Simulation summary

Q: What does HSE06 on r2SCAN geometries give for an O vacancy with one H 2.0 Å away (charge 0; as H on metal; the missing O was bonded to 2 In and 2 Zn; the metals nearest to the vacant site are Zn at 1.9 Å, In at 2.0 Å, In at 2.2 Å, Zn at 3.0 Å and Zn at 3.3 Å) in a-InZnO (In:Zn = 1:2) (remark: not checked against measurements; a learned potential made the glass; it may ionize in a larger cell; this form is never the stable one in HSE06)?
A: The standard deviation of the whole ESR pattern from In, Ga and H hyperfine splittings is 177.3 mT, the standard deviation of the whole ESR pattern from In, Ga and H hyperfine splittings (without the nucleus that adds most) is 69.0 mT and the participation ratio of the spin (as a share of a cell of about 160 atoms) is 0.078.

Task: estimate the harmonic transition-state theory on optB88-vdW//rev-vdW-DF2 result for the step TiI4* + SiI3* → TiI3* + SiI4* on the Si/Ti-terminated (131) facet of C54-TiSi2 (axes a < b < c) (remark: the same calculation in rev-vdW-DF2 missed its lab check on barriers; only an estimate, as no saddle converged; a reactant or product has no intact minimum).
Answer: log10 of the forward rate constant in s⁻¹ (200 °C, per site at unit coverages) 0.9, log10 of the forward rate constant in s⁻¹ (300 °C, per site at unit coverages) 2.9 and log10 of the forward rate constant in s⁻¹ (400 °C, per site at unit coverages) 4.4

Task: estimate the ωB97M-V//r2SCAN+rVV10 result for the reaction O-H* + Ru(EtCp)(dmpd) → O-Ru(EtCp)* + Hdmpd (first ligand exchange; dmpd = 2,4-dimethylpentadienyl) on hydroxylated (-111) surface of monoclinic HfO2, bearing 2.3 terminal and 2.3 bridging OH groups per square nanometre (1.31 nm² surface cell) (remark: r2SCAN+rVV10 missed its lab check on barriers; the saddle may be that of another motion).
Answer: activation barrier (largest rise from a minimum to a saddle) 1.48 eV, transition-state energy (relative to the separated reactants) 0.30 eV and reverse barrier (largest rise from a minimum to a saddle) 0.70 eV

Q: What does HISS give for an N vacancy plus O close to the interface between Si3N4 and a polar face of GaN (6.0 Å into the GaN from its (000-1) nitrogen-face interface with Si3N4 (interface 2)) (remark: one site in one model; shallow levels aren't counted)?
A: The stable charge across the gap of GaN is 1 e.

Q: What does DFT-r2SCAN give for an O atom (bonded to 1 Ga and 3 Zn; to 1 Ga and 2 Zn without the defect; 2.89 Å from the defect) at an O vacancy (charge 0; the missing O was bonded to 1 In, 2 Ga and 1 Zn; nearest metals In at 1.6 Å, Ga at 2.0 Å, Zn at 2.1 Å, Ga at 2.2 Å and Zn at 3.6 Å) in In-Ga-Zn oxide (amorphous, 1:3:2 metal atomic ratio) (remark: not checked against measurements; a learned potential made the glass; with the core hole its sign may differ)?
A: The initial-state O 1s binding-energy shift (relative to its element's mean in the defect-free film) is -0.05 eV and the initial-state O 1s binding-energy shift (relative to the same atom without the defect) is 0.23 eV.

Q: What does DFT-PBEsol give for an isolated Co adatom at the B-type step (triangular microfacet) on Ag(111) (remark: the same calculation in r2SCAN+rVV10 missed its lab check on barriers)?
A: The hopping barrier on the upper terrace is 0.073 eV, the hopping barrier along the step's foot is 0.345 eV, the barrier for descending the step by a hop, from its upper edge is 0.552 eV, the Ehrlich-Schwoebel barrier by a hop (descent saddle less terrace saddle) is 0.465 eV, the barrier for descending the step by exchange, from its upper edge is 0.086 eV and the Ehrlich-Schwoebel barrier by exchange (descent saddle less terrace saddle) is -0.001 eV.

Task: estimate the HSE06 on r2SCAN geometries result for an O atom (bonded to 2 In and 2 Ga; to 1 In and 2 Ga without the defect; 3.20 Å from the defect) at an O vacancy (charge 0; the missing O was bonded to 2 In and 2 Ga; nearest metals In at 1.8 Å, Ga at 1.8 Å, In at 2.1 Å, Ga at 2.3 Å and Ga at 3.7 Å) in a-InGaO (In:Ga = 2:1) (remark: such values missed their lab check; a learned potential made the glass).
Answer: quadrupole coupling C_Q of ¹⁷O 2.24 MHz

Q: What does r2SCAN+rVV10 give for hydroxylated wurtzite ZnO(0001) (5.6 bridging OH per nm²) with adsorbed Si2H6 (molecularly adsorbed at 0.92 per nm²) (remark: the slab has an unscreened polarization field; at best metastable, as a reacted form is lower in r2SCAN+rVV10; a bond of the surface opens)?
A: The deformation energy of the surface is 2.03 eV, the deformation energy of the adsorbate is 1.94 eV, the interaction energy of the deformed adsorbate and surface is -4.91 eV and the nonlocal dispersion term of the adsorption energy is -0.33 eV.

Q: What does optB88-vdW//rev-vdW-DF2 give for the dissociation of adsorbed IrCl(CO)3 into adsorbed Ir(CO)3 and Cl on Zn-precovered Ir(111) (15.5 Zn atoms per nm²) (surface cell area 1.03 nm²) (remark: the same calculation in rev-vdW-DF2 missed its lab check on clean surfaces' barriers; it may split as it lands; DFT didn't follow the whole path)?
A: The activation barrier from the adsorbed reactant is 0.18 eV.

Task: estimate the binary-encounter-Bethe (BEB) theory on G0W0 levels//ωB97X-D3(BJ) result for gaseous SiF3(hmds) (name: (bis(trimethylsilyl)amino)trifluorosilane) (remark: this method missed its lab check).
Answer: peak total electron-impact ionization cross section 32.1 Å²

Q: What does DFT-r2SCAN give for an added oxygen atom in amorphous Ti42C17N41 (single supercell, lowest-energy position, d(Ti) = 1.98, 2.10, 2.13, 2.14 Å) (remark: a most stable site has a host atom moved to another place, and a lower one may have been missed; a learned potential made the glass)?
A: The vibrational frequency of O in the fixed host (lowest of three modes) is 372 cm⁻¹, the vibrational frequency of O in the fixed host (middle of three modes) is 394 cm⁻¹ and the vibrational frequency of O in the fixed host (highest of three modes) is 475 cm⁻¹.

Task: estimate the DFT-r2SCAN result for Cl on Si's site near Si on Ni's site in NiSi in Pnma (remark: another form has nearly the same energy).
Answer: distance from the Cl defect atom to the nearest Si site of the perfect lattice 0.35 Å

Q: What does optB88-vdW on rev-vdW-DF2 geometries give for an ordered monolayer of the thiol C12H26S (R-SH → RS* + ½ H2, R = dodecyl) on bare Co(0001) (remark: this kind of calculation missed its lab check)?
A: The packing density with the lowest energy per molecule (out of 3.81, 4.76 and 5.44) is 5.44 molecules/nm².

Q: What does rev-vdW-DF2 give for the band of the wag of NH2 bonded to Si (the lower in wavenumber of 2 such; one mode per cell) at the reacting site after the step N-H* + MoO2Cl2 → N-MoO2Cl* + HCl on NH2/H-terminated Si(100)-(2×1) (one of each per dimer, all NH2 on the same side of the dimer row) (cell area 1.2 nm²) (remark: not checked against measurements; the product may have lower forms)?
A: The infrared intensity (per cell, field normal to the surface) is 41 km/mol.

Task: estimate the LAK on r2SCAN geometries result for Sn-doped Si3Ge (P-4m2, 1.04% of Si sites substituted, 3.8×10²⁰ cm⁻³) (chemically ordered alloy, neutral supercell dopants, site coordinated by 2 Si + 2 Ge, host r2SCAN lattice constants, mm2 site symmetry, SOC neglected) (remark: not checked against measurements; another form is close in energy, and other methods may prefer it).
Answer: dopant scattering potential for electrons (rms matrix element times cell volume, between states 0.57 Å⁻¹ apart and 0.21 eV from the band edge) 18 eV Å³

Q: What does r2SCAN+rVV10 give for the reaction N-H* + SiMe3(NMe2) → N-SiMe3* + HNMe2 (first ligand exchange) on θ-TaN(0001) with 1 ML NH on the bulk-continuation N sites (0.89 nm² surface cell) (remark: this method missed its lab check on barriers; its electronic state is in doubt)?
A: The activation barrier (from the adsorbed state) is 2.77 eV, the transition-state energy (relative to the separated reactants) is 2.04 eV, the reverse barrier (from the adsorbed products) is 2.88 eV and the overall barrier (largest rise from any state to a later one, desorption included) is 2.77 eV.